First-principles data

the gas-phase reaction RhF6 + CH3SH → Rh(CH3S)F5 + HF was studied in ωB97X-D3(BJ), where its Rh-F distance (reacting bond in the first reactant) equals 1.81 Å, its Rh-F Mayer bond order (reacting bond in the first reactant) equals 0.90, its Hirshfeld charge on the Rh in the first reactant equals 1.05 e, its H-S distance (reacting bond in the second reactant) equals 1.34 Å and its H-S Mayer bond order (reacting bond in the second reactant) equals 0.98.

the vapor-phase conversion of RhHF5 and SiH4 into RhH2F4 and SiH3F by exchange of ligands was studied in ωB97X-D3(BJ) (remark: a species has a lower, rearranged form), where its Rh-F distance (reacting bond in the first reactant) equals 1.90 Å, its Rh-F Mayer bond order (reacting bond in the first reactant) equals 0.77 and its Hirshfeld charge on the Rh in the first reactant equals 0.92 e.